compound & symmetry & case & method & result \\
\hline
PbFI & - & sheet, biaxial in-plane strain ε = +0.75% & HSE06 hybrid DFT & computed lowest direct band-gap energy E$_{dir}$ 3.620 eV \\
corundum divanadium trioxide & R$\bar{3}$c & +4.5% shear deformation between [11$\bar{2}$0] and [1$\bar{1}$00] & DFT (PBEsol) & net magnetization 0.4 μB per atom \\